Computed values

amorphous SiO₂ slab bearing 4.1 OH per square nanometer of surface, band of the O-H stretch of weakly hydrogen-bonded OH bonded to Si (one mode per cell) at the reacting site after the step O-H* + SiH3(NiPr2) → O-SiH3* + HNiPr2, slab model with a cell area of 1.5 nm²
functional: rev-vdW-DF2
remark: not checked against measurements; one small patch, and a learned potential made the glass; the product may have lower forms
integrated IR absorption intensity per cell, polarised along the surface normal: 4.9 km/mol